compound  symmetry  system  theory  remark  result  lab value
dyscrasite (Ag3Sb)  Pmm2  -  DFT-PBEsol  -  K_0 95 GPa  -
orthorhombic MgSnCd2O4  Pmm2  -  DFT-PBE  -  ΔE_f -1.44 eV atom⁻¹  -
Sc2CS  P3m1  -0.75% biaxial strain in the (0001) plane  DFT-PBE  -  unit-cell parameter a 3.774 Å; unit cell dimension c 6.449 Å; D_calc 2.797 g/cm³; mean nearest-neighbour distance 2.208 Å; shortest C nearest-neighbour distance 2.051 Å; distance from carbon to the furthest atom in its first coordination sphere 2.253 Å  -
tetragonal Ti2EuSrO6  I-42m  -  MACE-MPA-0 (machine-learned potential)  without LO-TO splitting  maximum zone-center phonon frequency (no LO-TO splitting) 753 1/cm  -
GeSnF4  P4/nmm  -  rev-vdW-DF2  -  atomic volume 15.2 Å³ per atom  -
infinite-layer CuCaO2  -  -  PET-OMat-S (machine-learned potential)  -  G_Hill 63.57 GPa; E_VRH 163.0 GPa; elastic modulus C11 284.0 GPa; elastic modulus C12 154.1 GPa; elastic modulus C13 34.24 GPa; elastic modulus C33 182.0 GPa  -
VWSe3Te  -  nanosheet, on the lattice of WMoSe3Te  DFT (LDA)  doubtful  E_vac − E_F 5.58 eV  -
tetragonal CoCaO2  P4/mmm  -  DFT-PBEsol  -  density of states within about 0.2 eV of the Fermi energy 0.735 states/eV per atom; average v_F 2.841 10⁵ m/s; spin polarisation in the vicinity of the Fermi level -74.62 %; largest local spin magnetic moment μ_spin 1.752 μB  -
tetragonal CdHf2  I4/mmm  -  rVV10  -  density of states within about 0.2 eV of the Fermi energy 0.671 states/eV per atom; average v_F 3.493 10⁵ m/s  -
orthorhombic Ti3NbSi2Ge2  Pmmm  +2.25% uniaxial strain along [010]  DFT-PBE  doubtful: the k-mesh, or the interpolation on it, may be too coarse  density of states within about 0.2 eV of the Fermi energy 0.607 states/eV per atom  -
Al3PAs2  I-4m2  +2.4% uniaxial strain along [001]  SCAN  -  atomic volume 22.2 Å³ per atom  -
monoclinic Ni3CoSi8  C2/m  +2% biaxial strain in the (100) plane, other dimensions held  CHGNet 0.3.0 (machine-learned potential)  -  strain energy per atom 8.528 meV atom⁻¹; half-trace of the in-plane stress tensor (compression negative) 5.018 GPa  -
rhombohedral GaScO3  R32  -  MACE-MPA-0 (machine-learned potential)  -  G_Hill 76.40 GPa; E_VRH 200.4 GPa; elastic modulus C11 304.9 GPa; elastic modulus C12 140.8 GPa; elastic modulus C13 112.1 GPa; elastic modulus C33 264.6 GPa  -
rhombohedral BiLiO3  R-3c  -  PBE0@PBE  -  theoretical direct band gap 2.186 eV  BiLiO3 (Pccn): optical gap 1.8 eV (diffuse reflectance)
orthorhombic Al12WNbTa2  Pmmm  -  PET-MAD-S 1.6 (machine-learned potential)  -  G_Hill 100.1 GPa; E_VRH 240.0 GPa  -
α-AlNaO2  -  -  DFT-PBE  -  atomic volume 9.8 Å³ per atom  -